Calculations on Gd2Zn6Ge3 in #189 with r2SCAN yield a 400–700 nm absorption cross section per volume of a sphere in water in the small-particle limit of 7.9 μm²/μm³ and a 700–1350 nm absorption cross section per volume of a sphere in water in the small-particle limit of 2.4 μm²/μm³.